With harmonic transition-state theory on optB88-vdW//rev-vdW-DF2, we obtain for H2_ads + I_ads -> HI_ads + H_ads on t-MoSi2(112) (Si-terminated) (remark: the same calculation in rev-vdW-DF2 missed its lab check on barriers) a log10 of the forward rate constant in site⁻¹ s⁻¹ at 200 °C and unit coverages of 0.4, a log10 of the forward rate constant in site⁻¹ s⁻¹ at 300 °C and unit coverages of 1.9, a log10 of the forward rate constant in site⁻¹ s⁻¹ at 400 °C and unit coverages of 3.0 and a log10(k_rev/s⁻¹) at 300 °C, per site at unit coverages of 11.5.

Calculations on an O atom (neighbours Ga at 1.87 Å (which has 4 O), In at 2.02 Å (4 O), Zn at 2.17 Å (4 O); 1.84 Å from the defect) at an O vacancy (charge +2; the missing O was bonded to 1 In, 2 Ga and 1 Zn; nearest metals Ga at 1.9 Å, Ga at 2.0 Å, Zn at 2.1 Å, In at 2.5 Å and Zn at 3.7 Å) in amorphous InGaZnO4 of low density (5.24 g/cm³) with r²SCAN with a full core hole (remark: such values missed their lab check; a learned potential made the glass; includes a lasting rearrangement of the glass) yield a change in oxygen K-edge X-ray absorption onset energy from that of the same atom without the defect of 0.02 eV and an O K-edge NEXAFS centroid shift referenced to the same atom without the defect of -0.26 eV.

Calculations on N atoms randomly occupying interstitial sites in copper (Cu) in Fm-3m (defect-to-lattice-site ratio 2.9:100) with r²SCAN on PBEsol geometries yield an electronic density of states at the Fermi energy, N(E_F) of 0.29 states/(eV atom).

With PBE0-D3(BJ)//ωB97X-D3(BJ), we obtain for the gas-phase dissociative electron attachment e⁻ + Rh(PMe3) → Rh⁻ + PMe3 (remark: not checked against measurements; an atom's spin-orbit lowering may be too small) an E_th (thermochemical, 0 K) of 1.24 eV.

With HSE, we obtain for layer-doped t-ZrO2 (P42/nmc, Al cation fraction 6.25%, adjacent cation planes parallel to the polar phase's ac plane filled in succession, charge compensated by vacancies on 1.56% of the O sublattice) (unstrained Zr30Al2O63 supercell) (remark: not checked against measurements) a min(a_pc, b_pc, c_pc) of 5.064 Å, an intermediate pseudocubic lattice constant of 5.069 Å and a long-axis lattice parameter of the pseudocubic cell of 5.131 Å.

With r²SCAN, we obtain for an In atom (neighbours O at 2.08, 2.10, 2.13, 2.15 and 2.26 Å; nearest metal Ga at 3.10 Å; 6.3 Å from the defect) at an O vacancy holding one H (charge 0; as H on metal; the missing O was bonded to 3 Ga; nearest metals Ga at 1.8 Å, Ga at 2.0 Å, Ga at 2.3 Å, In at 2.9 Å and Zn at 3.1 Å) in non-crystalline In–Ga–Zn oxide with [In]:[Ga]:[Zn] = 1:4:1 (remark: a learned potential made the glass; the structure isn't a minimum in HSE06; this form is never the stable one in HSE06) a spin-up minus spin-down s-electron count in the atomic PAW sphere of 0.002 electrons, a p-orbital spin population in the atom's PAW sphere of 0.001 electrons and a d contribution to the atomic spin moment inside the PAW sphere of 0.000 electrons.

With r²SCAN, we obtain for Si segregated at the Σ7 (21-30)[0001] symmetric tilt grain boundary in hcp Ru (most favorable segregation site, 1 solute per 0.61 nm²) a d_min(Si-Ru) at the Si solute of 2.34 Å, a net atomic charge of the Si solute (Bader) of 0.59 e and a Voronoi volume of the Si solute of 13.3 Å^3.

With r²SCAN + spin-orbit coupling + Boltzmann transport with a constant mean free path, we obtain for α-ThSi2-type strontium disilicide (crystal structure from r2SCAN) (remark: the same calculation in r2SCAN missed its lab check; a component's sign depends on the scattering that is assumed) a weak-field ordinary Hall coefficient at 295 K with the magnetic field along the a axis of 1.93 ×10⁻¹⁰ m³/C, an ordinary weak-field Hall coefficient at 295 K with the field along the c axis (negative for electron-like carriers) of -1.16 ×10⁻¹⁰ m³/C and a direction-averaged initial slope dρ_H/dB of the ordinary Hall resistivity at 295 K (negative if electron-like) of 0.898 ×10⁻¹⁰ m³/C.

With transition-state theory on HSE06-D3(BJ)//r²SCAN+rVV10 with a ωB97M-V cluster correction, we obtain for the reaction O-H* + (O)2WCl3* → (O)3WCl2* + HCl (later ligand exchange; following O-H* + WCl5 → O-WCl4* + HCl and then O-H* + O-WCl4* → (O)2WCl3* + HCl; the grafted W is bonded to two O of the surface) on amorphous SiO2 with 4.1 OH per nm² (1.45 nm² cell) (remark: r2SCAN+rVV10 missed its lab check on barriers; may be largely strain; one patch of a glass that a learned potential made) a log₁₀ of the first-order rate constant for barrier crossing at 100 °C, in s⁻¹ of -3.9, a log₁₀ of the first-order rate constant for barrier crossing at 200 °C, in s⁻¹ of -0.5, a log₁₀ of the first-order rate constant for barrier crossing at 300 °C, in s⁻¹ of 1.7 and a log₁₀ of the first-order rate constant for barrier crossing at 400 °C, in s⁻¹ of 3.3.

With HISS, we obtain for aluminum at an interstitial site (Al_i) in diamond cubic silicon (spin magnetic moments of 1 and 0 μB in charge states +2 and +1, respectively) (remark: this method missed its lab check) a (+1/+2) CTL above the VBM of 0.41 eV and a (+1/+2) CTL below the CBM of 1.01 eV. When Si (Fd-3m) is measured, the defect level above the valence band is 0.17 eV (for Al, interstitial Al, double donor, second donor level (+/++)) and the defect level above the valence band is 0.17 eV (for Al, interstitial Al, tetrahedral site, double donor (+/++), approximate, DLTS and EPR).

Calculations on a Ga atom (bonded to 4 O; 2.64 Å from the defect) at an O vacancy (charge +2; the missing O was bonded to 1 In and 3 Ga; nearest metals Ga at 2.2 Å, In at 2.3 Å, Ga at 2.5 Å, Ga at 2.6 Å and Ga at 3.0 Å) in non-crystalline In–Ga–Zn oxide with [In]:[Ga]:[Zn] = 1:3:2 with HSE06 on r²SCAN geometries (remark: such values missed their lab check; a learned potential made the glass) yield a ⁷¹Ga quadrupole coupling constant (C_Q) of 31.1 MHz.

Calculations on the reaction H(g) → H(surface) on germanium (100) surface, initially bare with p(2×2) buckled dimers, with 1.6 × 10¹⁴ H atoms/cm² adsorbed (periodic surface cell, 1.28 nm² in area) with rev-vdW-DF2//r²SCAN+rVV10 (remark: r2SCAN+rVV10 missed its lab check on metals) yield a mean reaction energy between zero coverage and this coverage of -2.84 eV.

With rev-vdW-DF2, we obtain for substitutional Ru at a top-layer Al site of the Al-terminated Al3Ti(110) surface a h_Ru above the clean-surface top atomic plane of -0.18 Å, a deviation of the ruthenium atom from the regular lattice position of 0.18 Å, a Ru–Al nearest-neighbour distance of 2.47 Å, a Ru–Ti nearest-neighbour distance of 2.65 Å, a Bader charge on Ru of -2.12 e and a maximum relaxation distance of any host atom of 0.12 Å.

Calculations on a pair made of oxygen replacing nitrogen and a nitrogen-site vacancy (O_N–V_N) in 2H-aluminum nitride (charge -1, spin 1/2, about Cs symmetry, nucleus: Al with 4 N at 1.88 to 1.91 Å, 3.44 Å from the atom with the most spin, mean of 2 alike) with r²SCAN on HSE06 geometries (remark: the sign means little, as η is near 1) yield a ²⁷Al nuclear quadrupole coupling constant (NQCC) of -2.72 MHz.

Calculations on the reaction O-H* + MoCl5 → O-MoCl4* + HCl at a full inhibitor layer of phenol (bound by phenol + OH* → C6H5O* + H2O; 3.6 per nm²) on amorphous Al2O3 surface with an OH density of 7.2 nm⁻² (1.11 nm² of surface per supercell) with optB88-vdW//r²SCAN+rVV10 (remark: not checked against measurements; one patch of a glass that a learned potential made; the slab has a lower form) yield a reaction energy with the products still adsorbed, referenced to the separated reactants of 1.19 eV and a ΔE_r for non-interacting reactants going to non-interacting products of -0.27 eV.

With harmonic transition-state theory on RPBE//rev-vdW-DF2, we obtain for the HBr* + O* -> OH* + Br* step on the Mo(321) slab a log10 of the forward rate constant in site⁻¹ s⁻¹ at 200 °C and unit coverages of 13.0, a log10 of the forward rate constant in site⁻¹ s⁻¹ at 300 °C and unit coverages of 13.1, a log10 of the forward rate constant in site⁻¹ s⁻¹ at 400 °C and unit coverages of 13.1 and a log10(k_rev/s⁻¹) at 300 °C, per site at unit coverages of -4.2.